DFT results

PBEsol predicts that Fe₆CoNiB₈ (space group C2, monoclinic) has an average distance from Ni to its 7 nearest neighbors of 2.129 Å and an average distance from Co to its 7 nearest neighbors of 2.095 Å.

PBE predicts that OsNi3B4 (space group Pm) has an average distance from Ni to its 7 nearest neighbors of 2.203 Å.